ωB97M-V/SMD//B3LYP-D4 gives the aqueous-phase hydrolysis of the In-P linkage by water in the In(OH)2(H2O)-PH2 cluster representing InP (4 further explicit waters, in pure water, hydrolysis) (remark: this method missed its lab check; the metal has fewer neighbors than in many solids, so may react far more easily than its film; the metal may hold too few waters; ωB97M-V's barriers on metals are below measured ones) a log10 of the Eyring rate per bond in s⁻¹ (25 °C, in pure water) of -4.7.
LC-ωPBE-D3(BJ)/SMD//B3LYP-D4 gives aqueous Si–Si hydrolysis of the silicon model cluster Si(OH)3–SiH(SiH3)2 (3 further explicit waters, in pure water, associative path) (remark: this method missed its lab check; the change with temperature is unreliable) a log10 of the Eyring rate per bond in s⁻¹ (80 °C, in pure water) of -3.2 and a log10 of the Eyring rate per bond in s⁻¹ (160 °C, in pure water) of -2.0.
LC-ωPBE-D3(BJ)/SMD//B3LYP-D4 predicts that Si–Si backbond rupture by NH2O⁻ in an aqueous medium at a Si(100) site modeled as Si(OH)2-Si on an edge of a Si10 cage with H termination (3 further explicit waters, etchant at 1 mol/L, associative path) (remark: this method missed its lab check; the change with temperature is unreliable) has a log10 of the Eyring rate per bond in s⁻¹ (80 °C, 1 mol/L of etchant) of 5.5.
r2SCAN-D4/SMD//B3LYP-D4 gives the reaction of the NH2O⁻ anion with SiH2(OH)–GeH3 (model compound for SiGe) that cleaves the Si–Ge linkage in water (3 further explicit waters, etchant at 1 mol/L, associative path) (remark: this method missed its lab check; the change with temperature is unreliable; ωB97M-V's barriers for Ge and SiGe are far above those from measured etch rates) a log10 of the Eyring rate per bond in s⁻¹ (80 °C, 1 mol/L of etchant) of 8.1.
LC-ωPBE-D3(BJ)/SMD//B3LYP-D4 gives the wet acid-etch step hydrolysing the Ge-O bond of GeF3-OSi(OH)3, a cluster model of Ge silicate, with H3O⁺ in water (3 further explicit waters, etchant at 1 mol/L, associative path) (remark: this method missed its lab check; the change with temperature is unreliable) a log10 of the Eyring rate per bond in s⁻¹ (80 °C, 1 mol/L of etchant) of 5.4 and a log10 of the Eyring rate per bond in s⁻¹ (160 °C, 1 mol/L of etchant) of 4.8.
ωB97M-V/SMD//B3LYP-D4 gives Si–O scission in SiH3-OH(aq) by F⁻(aq) (3 further explicit waters, etchant at 1 mol/L, associative path) (remark: this method missed its lab check; the change with temperature is unreliable; rough, as its top isn't a saddle) a log10 of the Eyring rate per bond in s⁻¹ (80 °C, 1 mol/L of etchant) of -0.5.
PBE0-D3(BJ)/SMD//B3LYP-D4 predicts that Si–N bond cleavage in Si(NH2)2F-N(SiH3)2 (a silicon nitride cluster model) by OH⁻ with N(CH3)4⁺ in aqueous solution (3 further explicit waters, etchant at 1 mol/L, its parts already together, associative path) (remark: this method missed its lab check; the change with temperature is unreliable; ωB97M-V's Si-N barriers are far below those from measured etch rates) has a log10 of the Eyring rate per bond in s⁻¹ (80 °C, 1 mol/L of preassociated etchant) of 4.4.
PBE0-D3(BJ)/SMD//B3LYP-D4 predicts that Si-O bond cleavage in Si(OSiH3)3-OH by H2O(aq) aided by NH4⁺, with Si(OSiH3)3-OH as a model cluster for SiO2 (3 further explicit waters, etchant at 1 mol/L, associative path) (remark: this method missed its lab check; the change with temperature is unreliable) has a log10 of the Eyring rate per bond in s⁻¹ (80 °C, 1 mol/L of etchant) of -1.8.
LC-ωPBE-D3(BJ)/SMD//B3LYP-D4 predicts that the reaction of the OH⁻ anion with GeH2F–SiH3 (model compound for SiGe) that cleaves the Ge–Si linkage in water (3 further explicit waters, etchant at 1 mol/L, associative path) (remark: this method missed its lab check; the change with temperature is unreliable; ωB97M-V's barriers for Ge and SiGe are far above those from measured etch rates) has a log10 of the Eyring rate per bond in s⁻¹ (80 °C, 1 mol/L of etchant) of -3.6.
PBE0-D3(BJ)/SMD//B3LYP-D4 gives the aqueous cleavage of the Si-Si bond of SiF3-Si(SiH3)2GeH3 (a cluster model of SiGe) by F⁻ (3 further explicit waters, etchant at 1 mol/L, associative path) (remark: this method missed its lab check; the change with temperature is unreliable; the vibrations don't confirm a saddle) a log10 of the Eyring rate per bond in s⁻¹ (80 °C, 1 mol/L of etchant) of 6.1.
ωB97M-V/C-PCM//B3LYP-D4 predicts that the splitting of Zn(OH)(H2O)2-OIn(OH)2(H2O) at the Zn-O linkage by aqueous H3PO4 etchant (cluster model for IGZO, ITO and other In, Ga, Zn or Sn oxides) (3 further explicit waters, etchant at 1 mol/L, a path on which the metal first binds the new group) (remark: this method missed its lab check; the change with temperature is unreliable; a lower path may exist; the metal has fewer neighbors than in many solids, so may react far more easily than its film; the metal may hold too few waters; ωB97M-V's barriers on metals are below measured ones; forms with a further bridge, which can be much lower, were left out) has a log10 of the Eyring rate per bond in s⁻¹ (80 °C, 1 mol/L of etchant) of 6.5 and a log10 of the Eyring rate per bond in s⁻¹ (160 °C, 1 mol/L of etchant) of 7.6.
PBE0-D3(BJ)/SMD//B3LYP-D4 gives the aqueous cleavage of the Ga-O bond of Ga(OH)2(H2O)-OIn(OH)2(H2O) (a cluster model of an oxide of In, Ga, Zn or Sn, such as IGZO or ITO) by HF with H3O⁺ (3 further explicit waters, etchant at 1 mol/L, its parts already together, a path on which the metal first binds the new group) (remark: this method missed its lab check; the change with temperature is unreliable; the metal has fewer neighbors than in many solids, so may react far more easily than its film; the metal may hold too few waters; ωB97M-V's barriers on metals are below measured ones; forms with a further bridge, which can be much lower, were left out) a log10 of the Eyring rate per bond in s⁻¹ (80 °C, 1 mol/L of preassociated etchant) of 7.7.
ωB97M-V/C-PCM//B3LYP-D4 predicts that the aqueous-phase hydrolysis of the Cd-S linkage by water in the Cd(OH)(H2O)2-SH cluster representing CdS (3 further explicit waters, in pure water, hydrolysis) (remark: this method missed its lab check; the change with temperature is unreliable; the metal has fewer neighbors than in many solids, so may react far more easily than its film; the metal may hold too few waters; ωB97M-V's barriers on metals are below measured ones) has a log10 of the Eyring rate per bond in s⁻¹ (80 °C, in pure water) of 3.1 and a log10 of the Eyring rate per bond in s⁻¹ (160 °C, in pure water) of 4.2.
ωB97M-V/C-PCM//B3LYP-D4 gives oxidation by aqueous peracetic acid (PAA) of the Ge–Ge bond in germanium modeled as a GeH(GeH3)2–GeH3 cluster (3 further explicit waters, etchant at 1 mol/L, one-step oxidation) (remark: this method missed its lab check; B3LYP-D4 and ωB97M-V disagree, so the saddle may be misplaced; probably too high, as this functional overestimates saddles with a long O-O bond; ωB97M-V's barriers for Ge and SiGe are far above those from measured etch rates) a log10 of the Eyring rate per bond in s⁻¹ (25 °C, 1 mol/L of etchant) of -15.7.
r2SCAN-D4/SMD//B3LYP-D4 gives Si–N bond cleavage by H3PO4 at SiF2-NH in the SiF2NH(SiH2NH) ring (silicon nitride cluster model) in aqueous solution (3 further explicit waters, etchant at 1 mol/L, associative path) (remark: this method missed its lab check; the change with temperature is unreliable; ωB97M-V's Si-N barriers are far below those from measured etch rates) a log10 of the Eyring rate per bond in s⁻¹ (80 °C, 1 mol/L of etchant) of 7.1 and a log10 of the Eyring rate per bond in s⁻¹ (160 °C, 1 mol/L of etchant) of 6.5.
r2SCAN-D4/SMD//B3LYP-D4 gives the aqueous oxidation of the Ge-Ge bond of Ge(OGeH3)3-GeH3 (a cluster model of germanium under its native oxide) by peracetic acid (3 further explicit waters, etchant at 1 mol/L, multistep oxidation) (remark: this method missed its lab check; the change with temperature is unreliable; B3LYP-D4 and ωB97M-V disagree, so the saddle may be misplaced; ωB97M-V's barriers for Ge and SiGe are far above those from measured etch rates) a log10 of the Eyring rate per bond in s⁻¹ (80 °C, 1 mol/L of etchant) of 1.1.
PBE0-D3(BJ)/SMD//B3LYP-D4 predicts that the aqueous cleavage of the Si-Si bond of SiH-Si at a corner of a ten-atom cage cut from silicon and capped with H, as on a (111) face (a cluster model of silicon) by water (helped by NH3) (3 further explicit waters, etchant at 1 mol/L, direct path with no adduct) (remark: this method missed its lab check; the change with temperature is unreliable) has a log10 of the Eyring rate per bond in s⁻¹ (80 °C, 1 mol/L of etchant) of -1.0.
r2SCAN-D4/SMD//B3LYP-D4 predicts that the oxidative reaction of the ClO⁻ ion with the Ge–Ge linkage of GeH(OH)2–GeH3 (a molecular model of germanium) in aqueous medium (3 further explicit waters, etchant at 1 mol/L, multistep oxidation) (remark: this method missed its lab check; the change with temperature is unreliable; only the oxidant's O transfer was searched, and its Cl transfer may be much faster; ωB97M-V's barriers for Ge and SiGe are far above those from measured etch rates) has a log10 of the Eyring rate per bond in s⁻¹ (80 °C, 1 mol/L of etchant) of 5.1.
r2SCAN-D4/SMD//B3LYP-D4 predicts that aqueous Si-Ge scission with HF as the etching species (Si(GeH3)(SiH3)(OH)-GeH3 cluster for SiGe) (3 further explicit waters, etchant at 1 mol/L, associative path) (remark: this method missed its lab check; the change with temperature is unreliable; ωB97M-V's barriers for Ge and SiGe are far above those from measured etch rates) has a log10 of the Eyring rate per bond in s⁻¹ (80 °C, 1 mol/L of etchant) of 0.6.
r2SCAN-D4/SMD//B3LYP-D4 predicts that the aqueous cleavage of the Ge-O bond of Ge(GeH3)(OH)2-OGeH3 (a cluster model of germanium's native oxide) by F⁻ (3 further explicit waters, etchant at 1 mol/L, associative path) (remark: this method missed its lab check; the change with temperature is unreliable) has a log10 of the Eyring rate per bond in s⁻¹ (80 °C, 1 mol/L of etchant) of 1.6.
ωB97M-V/C-PCM//B3LYP-D4 gives HO2⁻ oxidation of the Si-Si bond in SiH3-SiH3, a cluster model of silicon, in water (no further explicit waters, etchant at 1 mol/L, multistep oxidation) (remark: this method missed its lab check; the change with temperature is unreliable; with so few waters the barrier may be far off) a log10 of the Eyring rate per bond in s⁻¹ (80 °C, 1 mol/L of etchant) of 7.1.
PBE0-D3(BJ)/SMD//B3LYP-D4 gives the aqueous-phase hydrolysis of the Ge-Si linkage by water in the Ge(SiH3)(OH)2-SiH3 cluster representing SiGe (2 further explicit waters, in pure water, direct path with no adduct) (remark: this method missed its lab check; the change with temperature is unreliable; ωB97M-V's barriers for Ge and SiGe are far above those from measured etch rates) a log10 of the Eyring rate per bond in s⁻¹ (80 °C, in pure water) of -11.9 and a log10 of the Eyring rate per bond in s⁻¹ (160 °C, in pure water) of -8.8.
LC-ωPBE-D3(BJ)/SMD//B3LYP-D4 gives Al–N bond breaking in Al(NH2)2(NH3)-NHAl(NH2)2(NH3) (AlN model cluster) by H2O2(aq) with its O–O bond retained (3 further explicit waters, etchant at 1 mol/L, a path on which the metal first binds the new group) (remark: this method missed its lab check; the change with temperature is unreliable; the metal has fewer neighbors than in many solids, so may react far more easily than its film; the metal may hold too few waters; ωB97M-V's barriers on metals are below measured ones; forms with a further bridge, which can be much lower, were left out) a log10 of the Eyring rate per bond in s⁻¹ (80 °C, 1 mol/L of etchant) of 4.6.
r2SCAN-D4/SMD//B3LYP-D4 predicts that the reaction of OH⁻(aq) with the low-k SiOCH model cluster Si(OH)3-CH3 that cleaves the Si–C bond (2 further explicit waters, etchant at 1 mol/L, associative path) (remark: this method missed its lab check; the change with temperature is unreliable; B3LYP-D4 and ωB97M-V disagree, so the saddle may be misplaced) has a log10 of the Eyring rate per bond in s⁻¹ (80 °C, 1 mol/L of etchant) of -5.9.
LC-ωPBE-D3(BJ)/SMD//B3LYP-D4 gives the aqueous cleavage of the In-O bond of InF2(H2O)-OIn(OH)2(H2O) (a cluster model of In2O3) by HF with H3O⁺ (3 further explicit waters, etchant at 1 mol/L, its parts already together, a path on which the metal first binds the new group) (remark: this method missed its lab check; the change with temperature is unreliable; the metal has fewer neighbors than in many solids, so may react far more easily than its film; the metal may hold too few waters; ωB97M-V's barriers on metals are below measured ones; forms with a further bridge, which can be much lower, were left out) a log10 of the Eyring rate per bond in s⁻¹ (80 °C, 1 mol/L of preassociated etchant) of 5.1.
PBE0-D3(BJ)/SMD//B3LYP-D4 predicts that the aqueous cleavage of the Si-Si bond of Si(OH)3-SiH2PH2 (a cluster model of phosphorus-doped silicon) by water (3 further explicit waters, in pure water, associative path) (remark: this method missed its lab check; the change with temperature is unreliable) has a log10 of the Eyring rate per bond in s⁻¹ (80 °C, in pure water) of -2.2 and a log10 of the Eyring rate per bond in s⁻¹ (160 °C, in pure water) of -1.2.
LC-ωPBE-D3(BJ)/SMD//B3LYP-D4 predicts that the oxidation of the In–As bond in the InAs cluster model In(OH)2(H2O)-AsH2 by H2O2 in aqueous solution (3 further explicit waters, etchant at 1 mol/L, multistep oxidation) (remark: this method missed its lab check; the metal has fewer neighbors than in many solids, so may react far more easily than its film; the metal may hold too few waters; ωB97M-V's barriers on metals are below measured ones) has a log10 of the Eyring rate per bond in s⁻¹ (25 °C, 1 mol/L of etchant) of -11.0.
r2SCAN-D4/SMD//B3LYP-D4 gives the aqueous cleavage of the Si-O bond of Si(CH3)(OH)2-OSiH3 (a cluster model of a low-k organosilicate) by acetic acid (3 further explicit waters, etchant at 1 mol/L, associative path) (remark: this method missed its lab check; the change with temperature is unreliable) a log10 of the Eyring rate per bond in s⁻¹ (80 °C, 1 mol/L of etchant) of -0.8.
r2SCAN-D4/SMD//B3LYP-D4 gives the H3O⁺-assisted aqueous reaction of HF with the low-k SiOCH model cluster Si(OH)F2-CH3 that breaks the Si–C bond (3 further explicit waters, etchant at 1 mol/L, its parts already together, associative path) (remark: this method missed its lab check; the change with temperature is unreliable) a log10 of the Eyring rate per bond in s⁻¹ (80 °C, 1 mol/L of preassociated etchant) of -8.8.
LC-ωPBE-D3(BJ)/SMD//B3LYP-D4 gives the aqueous cleavage of the Nb-O bond of NbO(OH)2-ONbO(OH)2 (a cluster model of Nb2O5) by HF2⁻ (3 further explicit waters, etchant at 1 mol/L, a path on which the metal first binds the new group) (remark: this method missed its lab check; the change with temperature is unreliable; rough, as its top isn't a saddle; the metal has fewer neighbors than in many solids, so may react far more easily than its film; the metal may hold too few waters; ωB97M-V's barriers on metals are below measured ones; forms with a further bridge, which can be much lower, were left out) a log10 of the Eyring rate per bond in s⁻¹ (80 °C, 1 mol/L of etchant) of 5.6.
PBE0-D3(BJ)/SMD//B3LYP-D4 predicts that the aqueous cleavage of the Si-H bond of SiH2(NH2)-H (a cluster model of hydrogen-rich nitride or polysilazane) by HF (3 further explicit waters, etchant at 1 mol/L, associative path) (remark: this method missed its lab check; the change with temperature is unreliable; probably overstates the barrier, as another protonated group would leave first) has a log10 of the Eyring rate per bond in s⁻¹ (80 °C, 1 mol/L of etchant) of -1.2.
LC-ωPBE-D3(BJ)/SMD//B3LYP-D4 gives the aqueous cleavage of the Si-O bond of SiF3-OSiH3 (a cluster model of SiO2) by HF2⁻ (no further explicit waters, etchant at 1 mol/L, associative path) (remark: this method missed its lab check; the change with temperature is unreliable; with so few waters the barrier may be far off) a log10 of the Eyring rate per bond in s⁻¹ (80 °C, 1 mol/L of etchant) of 3.9.